Computed values

Within transition-state theory on ωB97M-V//r²SCAN+rVV10, the reaction O-[C3H9Si]* + HfCl4 → O-HfCl3* + [C3H9Si]Cl at a full inhibitor layer of (dimethylamino)trimethylsilane (bound by SiMe3(NMe2) + H* → SiC3H9* + C2H7N; 0.7 per nm²) on methylated a-SiO2 slab modeling SiOCH, bearing 2.8 Si-CH3 groups and 1.4 OH groups per nm² (A = 1.45 nm², P = 10 Pa) (remark: not checked against measurements; one patch of a glass that a learned potential made; the slab may have a lower form; with estimated vibrations) is found to have a log10 of the net rate per site in s⁻¹ at 150 °C, ignoring competing reactions of -9.1, a log10 of the net rate per site in s⁻¹ at 250 °C, ignoring competing reactions of -7.3 and a log10 of the net rate per site in s⁻¹ at 350 °C, ignoring competing reactions of -6.1.

The reaction N-H* + Ru(acac)3 → N-Ru(acac)2* + Hacac (Ru(acac)3 = tris(acetylacetonato)ruthenium) at a full inhibitor layer of acetic acid (bound by AcOH + NH2* → C2H3O2* + NH3; 4.3 per nm²), less one molecule per cell, on amorphous Si3N4 surface with 4.3 NH2 nm⁻² and 4.3 NH nm⁻² (A = 1.16 nm², P = 10 Pa) was studied in transition-state theory on optB88-vdW//r²SCAN+rVV10 (remark: not checked against measurements; from a constrained structure, not a true saddle; its edge-sharing tetrahedra may be unusually reactive; one patch of a glass that a learned potential made; the slab has a lower form; with estimated vibrations), where its log10 of the net rate per site in s⁻¹ at 150 °C, ignoring competing reactions equals -20.0, its log10 of the net rate per site in s⁻¹ at 250 °C, ignoring competing reactions equals -15.4 and its log10 of the net rate per site in s⁻¹ at 350 °C, ignoring competing reactions equals -13.5.